Calculated properties

compound  system  theory  remark  result
H₂O adsorbed on F-bearing α-quartz SiO₂(0001) (9.7 F per nm²)  molecular adsorption, coverage 0.70 nm⁻²  HSE06-D3//r2SCAN+rVV10  not checked against measurements  adsorption energy (negative if bound) -0.28 eV
aqueous deprotonation step [MoO(O₂)₂(OH)]⁻ → [MoO₂(O₂)₂]²⁻ + H⁺  ligand, in any protonation state: peroxide  r2SCAN-D4/SMD//B3LYP-D4 with no outer waters and a literature proton hydration energy  the same calculation in ωB97M-V/SMD missed its lab check; the method's mean absolute error on like measurements is 4.0 log units  pKa at 25 °C 12.4
gas-phase ion-pair formation e⁻ + AlMe2(SiCl3) → AlMe2⁺ + SiCl3⁻ + e⁻  -  ωB97M-V//ωB97X-D3(BJ)  not checked against measurements  thermochemical threshold energy at 0 K 6.25 eV
perovskite SrTiO3  (110) film at +1% biaxial strain, space group Cc, pseudocubic axes a ≤ b, single domain at 0 K and fixed strain  r2SCAN+rVV10 with PBEsol's Born charges and ε∞  this method missed its lab check; a very soft mode makes the permittivity uncertain normal to the film; the cell is polar, so this may be a frozen ferroelectric's response; its symmetry isn't settled; omits the quantum motion that keeps real SrTiO3 non-polar  lowest principal static permittivity 83.7; middle principal static permittivity 550; highest principal static permittivity 1340
Sn_5/c-TaN(100) (clean surface, distorted cubic substrate)  energetically best arrangement flat on the substrate  GGA-PBEsol  a soft, vacancy-free slab, unlike the real crystal  shortest Sn-Sn distance within the cluster 2.84 Å; shortest distance to a surface N atom 2.30 Å; net Bader charge on the cluster -0.46 e; net Hirshfeld spin moment on the cluster 0.0 μB; adhesion energy against the free cluster frozen in this shape (positive if bound) 7.66 eV
monoclinic HfO₂, space group P21/c, doped with calcium (3.12% of cation sites) and containing 1.56% compensating oxygen vacancies  epitaxially strained to the (001) plane of the polar phase at -1% biaxial strain, in its own lowest-energy orientation, single Hf₃₁CaO₆₃ SQS  r2SCAN+rVV10  -  mean Bader charge of Ca 1.57 e; mean Bader charge of Hf 2.71 e; mean Bader charge of O -1.36 e
a parallel bilayer of WS2 in AbA AbA stacking  under a vertical pressure of 4 GPa, sites lettered from the bottom, anions in capitals  rev-vdW-DF2  not checked against measurements; sensitive to the choice of valence shells  energy (enthalpy) relative to AbA BcB stacking 192.29 meV per unit cell; interlayer spacing between the facing atomic planes 3.291 Å
CNH₂ adsorbate on the Al/Rh-terminated RhAl(110) facet  -  optB88-vdW//rev-vdW-DF2  the same calculation in rev-vdW-DF2 missed its lab check  formation energy (against CH4(g), NH3(g) and H2(g)) 1.52 eV
Ti₃AlC(001)–amorphous HfO₂–Ti₃AlC(001) junction  added Al atom (bonded to 1 O at 1.87 Å, 1 C at 2.07 Å and 1 Al at 2.83 Å; in the electrode's outer plane) at Al on Ti's site (in the electrode's outer plane) in a stack  PBEsol ΔSCF on r2SCAN geometries  atoms' shifts narrowly missed their lab check; one small model of the interface; the stack's own moments are left out  core-level Al 2p binding energy (from the Fermi level, calibrated to one measured line) 73.87 eV
Ru(0001)-(1×1)-H with H in all fcc hollows  surface Ru atom (bonded to 2 H and 9 Ru; level with the adsorbate-free surface's top heavy atom; one of 3 alike) beside reacted NEt3 (turned into C6H16N (with H from the slab, with no bond to the surface)), adsorption density 0.99 nm⁻²  PBEsol ΔSCF on r2SCAN+rVV10 geometries  its lab check passed, but had no case like this; other products may be lower  core-level Ru 3d5/2 binding energy (from the Fermi level, calibrated to one measured line) 279.72 eV; core-level Ru 3d5/2 binding-energy shift (relative to the substrate's own line) -0.28 eV
Si-for-Hf substitution at a (011)-plane 90° domain wall with head-to-tail polarization in the Pca2_1 phase of HfO₂  twin law (a,b,c) → (a,c,b), defect of charge 0 at (0, 0, 0) in the nonpolar parent-phase cell, 1 defect/74 Å² of wall  r2SCAN+rVV10  not checked against measurements; the wall slides freely from some places  binding energy to the wall (positive if they attract) 0.552 eV
bare W(110) versus amorphous Si₃N₄ with 4.3 NH₂ and 4.3 NH per nm²  initial uptake of dichlorobis(cyclopentadienyl)hafnium after the inhibitor (dimethylamino)trimethylsilane (100 Pa; a full layer wherever it stays), P_prec = 10 Pa  transition-state theory on optB88-vdW//r2SCAN+rVV10 (no better than guessing on published processes)  r2SCAN+rVV10 missed its lab check on sticking probabilities; first steps on ideal surfaces, not a film's selectivity; one patch of a glass that a learned potential made; the reference surface relaxed to a lower form; the slab has a lower form; this approach missed its lab check on selectivity; uptake on W(110) is rough  log10 of the uptake rate on W(110) over that on Si3N4 (150 °C) -0.3; log10 of the uptake rate on W(110) over that on Si3N4 (250 °C) -0.6; log10 of the uptake rate on W(110) over that on Si3N4 (350 °C) -0.6
InGaZnO₄ quenched into the amorphous state at 270 K ps⁻¹  O atom (bonded to 1 In and 2 Ga; 3.06 Å from the defect) at an O vacancy holding one H (charge +1; as H on metal; the missing O was bonded to 1 In and 2 Ga; nearest metals Ga at 1.8 Å, Ga at 2.0 Å, In at 2.5 Å, In at 3.2 Å and Zn at 3.2 Å)  r²SCAN  not checked against measurements; a learned potential made the glass; includes a lasting rearrangement of the glass; without the cell's charged background, about 0.2 eV higher per unit of positive charge; with the core hole its sign may differ  initial-state O 1s binding-energy shift (relative to its element's mean in the defect-free film) 0.13 eV; initial-state O 1s binding-energy shift (relative to the same atom without the defect) 0.37 eV
monoclinic zirconium oxide  nearest-neighbor Ge_Zr–Oᵢ pair, lowest-energy configuration for each charge state  HSE  not checked against measurements  change in formation energy at a hydrostatic volume change of -1.5% (charge -2, Fermi level at the valence band top) 3 meV; change in formation energy at a hydrostatic volume change of +1.5% (charge -2, Fermi level at the valence band top) 23 meV; change in formation energy at -2% biaxial strain in the (001) plane (charge -2, Fermi level at the valence band top) -145 meV; change in formation energy at +2% biaxial strain in the (001) plane (charge -2, Fermi level at the valence band top) 157 meV; change in formation energy at -1% strain under uniaxial stress along [100] (charge -2, Fermi level at the valence band top) -40 meV; change in formation energy at +1% strain under uniaxial stress along [100] (charge -2, Fermi level at the valence band top) 50 meV
first transition state in the aqueous cleavage of the Zn-O bond of Zn(OH)(H2O)2-OZn(OH)(H2O)2 (a cluster model of an oxide of In, Ga, Zn or Sn, such as IGZO or ITO) by HBr  3 further explicit waters, etchant at 1 mol/L, its parts already together, a path on which the metal first binds the new group; at this point: Zn-Br forms and Zn-O breaks  B3LYP-D4/C-PCM  -  Zn-O distance (bond to the leaving group) 1.986 Å; magnitude of the imaginary frequency 55 cm-1; Zn-Br distance (forming bond) 3.120 Å; angle between the forming bond and the bond to the leaving group 78 degrees
beta-trisilicon tetranitride  nearest-neighbor B_Si–C_N pair, charge state +1, C1 symmetry  HSE06 at r2SCAN's lattice  -  mean distance from B to 3 N neighbours (for the defect's B) 1.488 Å; bond length C-N (at the defect) 1.539 Å